First-principles data

Compound; Symmetry; System; Theory; Result
HeNi2Si4; R-3m; treated as non-magnetic; r2SCAN; "theoretical density 4.73 g cm⁻³; E_coh per atom 4.06 eV atom⁻¹; N(EF) 0.22 per eV per atom"
AlFe2GaLa4O12; R32; -; HSE06; "theoretical density 6.79 g cm⁻³; E_hull (compound itself excluded from the hull) 16 meV atom⁻¹"